{"formula": "ordered Hf0.5Ti0.5Cl3", "sg": "No. 149", "case": "at 3 GPa", "xc": "vdW-DF-C09", "magnetization M [Bohr magnetons per atom]": 0.25}
{"formula": "Sc2FeAl3", "sg": "No. 166", "case": "on the lattice of Lu2FeAl3", "xc": "PBE", "magnetization M [Bohr magnetons per atom]": 0.28}
{"formula": "Sr2TiMnO6", "sg": "No. 123", "case": "+2% uniaxial strain along [100], other dimensions held", "xc": "LDA", "remark": "not the ground state", "magnetization M [Bohr magnetons per atom]": 0.30}
{"formula": "La2FeNiGa4", "sg": "No. 38", "case": "+1.2% biaxial strain in the (001) plane", "xc": "vdW-DF-C09", "magnetization M [Bohr magnetons per atom]": 0.26}
{"formula": "La2CoVS6", "sg": "No. 123", "xc": "WC", "remark": "doubtful", "magnetization M [Bohr magnetons per atom]": 0.16}
{"formula": "Cs4Mn3HgF12", "sg": "No. 166", "xc": "PBE+U", "magnetization M [Bohr magnetons per atom]": 0.25}
{"formula": "Fe4TiMnO8", "sg": "Imm2", "xc": "r2SCAN", "magnetization M [Bohr magnetons per atom]": 0.30}
{"formula": "alpha-bismuth ferrite", "case": "+2.4% biaxial strain in the (0001) plane, other dimensions held", "experiment": "BiFeO3 (perovskite): saturation moment per atom = 0.01 μB (in a saturating field, 5 K, weak ferromagnetism of canted antiferromagnet, epitaxial film, SQUID magnetometry)", "xc": "PBEsol", "magnetization M [Bohr magnetons per atom]": 0.00}
{"formula": "Mn2RuCo", "sg": "No. 47", "xc": "LDA", "magnetization M [Bohr magnetons per atom]": 1.12}
{"formula": "PtNiCo2", "sg": "P4mm", "xc": "PBEsol", "magnetization M [Bohr magnetons per atom]": 1.13}
{"formula": "VSn2S6", "case": "two-dimensional structure, +1% biaxial strain in its plane", "xc": "PBEsol", "remark": "doubtful", "magnetization M [Bohr magnetons per atom]": 0.11}
{"formula": "Mn2Fe2PbO8", "sg": "No. 14", "xc": "r2SCAN", "magnetization M [Bohr magnetons per atom]": 0.15}